Within r²SCAN+rVV10 on rescaled PBEsol geometries, the cadmium impurity atom on the (111) facet of Ni (Fm-3m, no. 225) ((557) vicinal, no reconstruction, ⟨110⟩/{100} steps, terrace width 12.0 Å, Cd terrace adatom (fcc hollow), Cd–Cd separation 7.3 Å along the step direction) is found to have a magnetic moment of Cd of 0.0 μB.